{"formula": "CSi", "sg": "P63mc, no. 186", "case": "Si-site C at the C core of the basal 30° Shockley partial dislocation, 4H polytype, Burgers vector 1/3⟨1-100⟩, line along ⟨11-20⟩, glide plane (0001), core structure: glide set, with its core atoms paired along the line, one defect per 12.3 Å of line", "xc": "dielectric-dependent r2SCAN hybrid on r2SCAN geometries", "remark": "the same calculation in r2SCAN missed its lab check in Si", "binding energy to the dislocation (positive if they attract, charge 0) [eV]": 0.67}
{"formula": "Si", "sg": "Fd-3m, no. 227", "case": "Hf replacing Si at a full screw dislocation, Burgers vector 1/2⟨110⟩, line along ⟨110⟩, core structure: glide set, reconstructed with a double period, one defect per 15.4 Å of line", "xc": "HSE06 on r2SCAN geometries", "remark": "the same calculation in r2SCAN missed its lab check", "binding energy to the dislocation (positive if they attract, Fermi level 0.22 eV above the valence band) [eV]": 1.72, "binding energy to the dislocation (positive if they attract, Fermi level 0.95 eV above the valence band) [eV]": 1.72}
{"formula": "AsGa", "sg": "F-43m, no. 216", "case": "nitrogen on the arsenic sublattice at the As core of an undissociated 60° perfect dislocation, Burgers vector 1/2⟨110⟩, line along ⟨110⟩, glide plane (111), core structure: glide set, with a 5/7 ring and a single period, one defect per 16.0 Å of line", "xc": "HSE06 on r2SCAN geometries", "remark": "the same calculation in r2SCAN missed its lab check in Si", "binding energy to the dislocation (positive if they attract, Fermi level 0.17 eV above the valence band) [eV]": 1.14, "binding energy to the dislocation (positive if they attract, Fermi level 1.08 eV above the valence band) [eV]": 1.14}
{"formula": "GaN", "sg": "P63mc, no. 186", "case": "N-site F at an a-type TED, Burgers vector 1/3⟨11-20⟩, line along [0001], glide plane (1-100), core structure: 5/7 ring, one defect per 10.4 Å of line", "xc": "dielectric-dependent r2SCAN hybrid on r2SCAN geometries", "remark": "the same calculation in r2SCAN missed its lab check in Si", "binding energy to the dislocation (positive if they attract, Fermi level 51% of the way up the gap, charge 0 at the core and +2 in the bulk) [eV]": 2.85}